Computed values

Calculations on the SiH₃ adsorbate on Ru(10-15) with optB88-vdW//rev-vdW-DF2 (remark: the same calculation in rev-vdW-DF2 missed its lab check; some starts fell apart, so it may be short-lived) yield a formation energy w.r.t. SiH₄(g) + H₂(g) of -2.26 eV.
With HSE06 hybrid DFT, we obtain for the Al_Ga–Va_Ga center in hexagonal GaN (charge -1, spin 1, about C1 symmetry, nucleus: Ga with 4 N at 1.92 to 1.96 Å, 1.92 Å from the atom with the most spin, the 3rd highest in isotropic coupling's size of 3 such) a ⁶⁹Ga quadrupole coupling constant of 10.9 MHz, a η_EFG of 0.07, a spin-up minus spin-down electron count in the atom's Voronoi cell of -0.004 electrons, a local s-channel spin population (PAW-sphere projection) of -0.006 electrons, a PAW-sphere p spin population of the atom of -0.011 electrons and a d-projected spin magnetization within the atom's PAW sphere of 0.009 electrons.
Calculations on the reaction HfCl4 → HfCl3* + Cl* at a full inhibitor layer of 3-hexyne (bound by hexyne + H* → C6H11*; 2.8 per nm²), less one molecule per cell, on OH-covered Cu₂O(100) (5.6 bridging OH per nm²), a model for native Cu oxide (at a gas pressure of 10 Pa, in a 1.43 nm² simulation cell) with transition-state theory on r2SCAN+rVV10 (remark: not checked against measurements; from a constrained structure, not a true saddle; the product can fall back, so it assumes a further step that takes 1 s; with estimated vibrations) yield a log10 of the site-normalised net rate (s⁻¹) at 150 °C, parallel reactions not considered of 3.5, a log10 of the site-normalised net rate (s⁻¹) at 250 °C, parallel reactions not considered of 2.9 and a log10 of the site-normalised net rate (s⁻¹) at 350 °C, parallel reactions not considered of 1.2.
With PBE0-D3(BJ)//ωB97X-D3(BJ), we obtain for the gas-phase dissociation CH2FCF2 → CH2=CF2 + F (parent molecule: 1,1,2-trifluoroethyl radical) (remark: not checked against measurements) a D_0 of 2.07 eV.